Compound & Symmetry & Functional & Result & experiment \\
\hline
tetragonal YZrP & I4/mmm, #139 & r²SCAN & saturation magnetisation μ_0M_s 0.083 T; spin polarisation P(E$_{F}$) -25 % & - \\
NaAm3Ti2Sb2O14 & C2/m & r²SCAN & saturation magnetisation μ_0M_s 0.76 T & - \\
tetragonal Co$_{3}$Pt & I4/mmm, #139 & r²SCAN & saturation magnetisation μ_0M_s 1.49 T; spin polarisation P(E$_{F}$) -71 % & Co3Pt (phase not stated): saturation magnetisation 1.382 T \\
cubic HfCo$_{4}$Ir & F$\bar{4}$3m, #216 & r²SCAN & saturation magnetisation μ_0M_s 1.09 T; spin polarisation P(E$_{F}$) -32 % & - \\
barium hexaferrite (BaFe$_{12}$O$_{19}$) & - & r²SCAN+U & saturation magnetisation μ_0M_s 0.66 T & saturation magnetisation 0.478 T (M-type hexagonal ferrite, 293 K) \\
tetragonal FeCo$_{3}$Ga$_{2}$ & P4/mmm, #123 & r²SCAN & saturation magnetisation μ_0M_s 0.86 T; spin polarisation P(E$_{F}$) 17 % & - \\
In2V2O7 & Cm & r²SCAN+U & saturation magnetisation μ_0M_s 0.16 T & - \\
orthorhombic Ti$_{2}$Pd$_{2}$Sn & Cmcm, #63 & r²SCAN & saturation magnetisation μ_0M_s 0.29 T; spin polarisation P(E$_{F}$) 23 % & - \\
Ba2Pt3RuO12 & R-3m & r²SCAN & saturation magnetisation μ_0M_s 0.082 T; spin polarisation P(E$_{F}$) 44 % & - \\
MgHf3Co8 & P3m1 & r²SCAN & saturation magnetisation μ_0M_s 0.73 T; spin polarisation P(E$_{F}$) -46 % & - \\
BaCe2Si2S8 & Cc & r²SCAN+rVV10 & saturation magnetisation μ_0M_s 0.072 T & - \\
Li2HgPuCl8 & P2/m & r²SCAN+rVV10 & saturation magnetisation μ_0M_s 0.16 T & - \\